Computed values

ωB97M-V/SMD//B3LYP-D4 with no outer waters predicts that the dication [Sc(C₂H₇O₇P₂)(H₂O)₆]²⁺ in water (square antiprismatic, singlet, ligand bound by 2 phosphoryl O, protonated at alcohol O and phosphoryl O ×3; ligand, in any protonation state: 1-hydroxyethane-1,1-diphosphonate) has an IAO-derived charge on the scandium atom of 1.42 e, an IAO charge on the 1-hydroxyethane-1,1-diphosphonate ligand of -0.33 e, a ⟨q_IAO⟩ of the H₂O ligands of 0.15 e and a highest IAO charge on any H atom of 0.455 e.